## tetragonal Au4Ag3Al (space group P4/mmm), (1 1 0) slab, 6.3-Å-thick slab
PET-OMat-S (machine-learned potential) results
surface energy: 0.80 J/m2

## tetragonal YFeSi (space group P4/nmm), (1 0 0) slab, 10.0-Å-thick slab
DFT-PBEsol results
surface energy: 1.92 J/m2

## trigonal FeCo5 (space group P-3m1), (10-10) slab, 13.6-Å-thick slab
DFT (r2SCAN) results
remark: doubtful: it includes the strain energy of another functional's geometry
surface energy: 3.69 J/m2

## hexagonal Ti4AuC2As (space group P-6m2), (11-20) slab, 6.2-Å-thick slab
DFT-PBEsol results
surface energy: 2.24 J/m2